## monoclinic TaW3Se5Te3 (space group Pm, no. 6), neutral point defect V_{Te} (next to 3 W), vs. pure elements, 24 atoms/cell
PET-OMat-S (machine-learned potential) results
remark: doubtful: it includes the strain energy of another functional's geometry
E_form: 2.62 eV

## trigonal LaPtSbO6 (space group P312, no. 149), neutral point defect Sb_{i}, vs. pure elements, 54 atoms/cell
vdW-DF results
remark: doubtful: it includes the strain energy of another functional's geometry
E_form: 4.36 eV

## tetragonal FeCo2Pt (space group P4/mmm, no. 123), neutral point defect Co_{Pt}, vs. pure elements, 32 atoms/cell
BEEF-vdW results
remark: doubtful: it includes the strain energy of another functional's geometry
E_form: 0.48 eV

## monoclinic Ca2MnSnSe4 (space group P2/m, no. 10), neutral point defect V_{Ca} (site 2 of 2), vs. pure elements, 32 atoms/cell
PBEsol results
E_form: 3.92 eV

## tetragonal NbZn2Ga (space group P4/mmm, no. 123), neutral point defect Zn_{Nb}, vs. pure elements, 32 atoms/cell
r2SCAN results
E_form: 2.61 eV

## triclinic InAl2AsSb2 (space group P1, no. 1), neutral point defect O_{i}, vs. pure elements, 48 atoms/cell
HSE06 results
remark: doubtful: it includes the strain energy of another functional's geometry
E_form: -1.27 eV

## rhombohedral ZnNbF6 (space group R-3, no. 148), neutral point defect V_{Nb}, vs. pure elements, 32 atoms/cell
r2SCAN results
remark: doubtful
E_form: 7.79 eV

## rhombohedral PdCu6 (space group R-3m, no. 166), neutral point defect Pd_{Cu} (site 3 of 3), 28-atom host supercell, Cu-rich regime
LDA results
remark: doubtful: it includes the strain energy of another functional's geometry
E_form: -0.50 eV

## rhombohedral K2H6SnO6 (space group R-3, no. 148), neutral point defect V_{H}, vs. pure elements, 60 atoms/cell
PET-OMat-S (machine-learned potential) results
E_form: 2.66 eV

## tetragonal La6SnGe (space group P4/mmm, no. 123), neutral point defect V_{Ge}, vs. pure elements, 32 atoms/cell
r2SCAN+SOC results
E_form: 3.28 eV

## BaCdOPo (space group P63mc), neutral O vacancy, 32-atom cell, from the pure elements
WC results
remark: doubtful: it includes the strain energy of another functional's geometry
E_form: 3.92 eV

## UCdO4 (space group Cmmm), neutral Cd vacancy, 24-atom cell, from the pure elements
mBEEF results
remark: doubtful: it includes the strain energy of another functional's geometry
E_form: 5.46 eV

## tetragonal Nb5In (space group P4/mmm, no. 123), neutral point defect V_{In}, 24-atom host supercell, In-rich regime
MACE-MPA-0 (machine-learned potential) results
E_form: 2.35 eV

## tetragonal NaAgIn2Te4 (space group I-4, no. 82), neutral point defect Na_{Ag}, vs. pure elements, 32 atoms/cell
TM results
remark: doubtful: it includes the strain energy of another functional's geometry
E_form: -1.61 eV

## Fe5Al4Si (space group P4/mmm), neutral Si-on-Al antisite (8-fold site), 40-atom cell, from the pure elements
r2SCAN results
remark: doubtful: it includes the strain energy of another functional's geometry
E_form: -0.58 eV

## cubic CsMnCl3 (caesium manganese chloride) (space group Pm-3m, no. 221), neutral point defect Cl_{Mn}, vs. pure elements, 30 atoms/cell
PBEsol results
E_form: 2.68 eV